{"compound": "B₃Al₃As₃Bi₂Sb", "space_group": "#8", "method": "PBE", "mean atomic volume [Å³/atom]": 22.1}
{"compound": "BiSbS₃", "system": "free-standing 2D crystal, strained -0.8% along both in-plane axes", "method": "HSE06@PBE", "remark": "doubtful", "IP [eV]": 6.51}
{"compound": "InAlP₂", "space_group": "#115", "system": "biaxially strained by -1.5% in the (001) plane, cell otherwise fixed", "method": "WC", "computed direct gap Eg,dir [eV]": 1.700, "experiment": "Al0.5In0.5P (alloy, F-43m): smallest direct gap 2.61 eV (film, 6e+17 carriers per cm³, p-type cladding layer in laser structure, photoreflectance)"}
{"compound": "Al₂PAs", "space_group": "#160", "system": "+1.5% (0001) biaxial strain", "method": "r2SCAN", "computed direct gap Eg,dir [eV]": 2.495}
{"compound": "NbWSi₄", "space_group": "#38", "system": "+1.2% (010) biaxial strain", "method": "r2SCAN", "mean atomic volume [Å³/atom]": 14.5}
{"compound": "Ge₂Sb₂SeSTe₃", "space_group": "#8", "system": "2 GPa", "method": "r2SCAN", "longest S bond length in the first coordination shell [angstrom]": 2.562, "ΔV/V0 [%]": -7.021}
{"compound": "Ga2AlN3", "space_group": "P3m1", "system": "+4.5% shear strain between [1-100] and [0001]", "method": "LDA", "CBM effective mass [m_0]": 0.20}
{"compound": "GeBiSbTe4", "system": "sheet", "method": "PBEsol", "remark": "doubtful", "electron affinity χ [eV]": 4.79}
{"compound": "CSi₃", "space_group": "#11", "method": "optB88-vdW", "density of electronic states g(E) within roughly 0.4 eV on either side of the Fermi level [states/eV per atom]": 0.165}
{"compound": "LiF", "space_group": "Fm-3m", "system": "+1% uniaxial strain along [001], other dimensions held", "method": "GW (G0W0 from PBE)", "computed bandgap [eV]": 13.20, "experiment": "unstrained LiF (Fm-3m): band gap 13.7 eV (single crystal, direct)"}
{"compound": "nickel monoaluminide", "space_group": "#62", "system": "fixed NiSi cell", "method": "LDA", "density of electronic states g(E) within roughly 0.2 eV on either side of the Fermi level [states/eV per atom]": 0.459}
{"compound": "Al3GaSb4", "space_group": "P-43m", "system": "at 3 GPa", "method": "B3LYP", "computed direct gap Eg,dir [eV]": 1.874}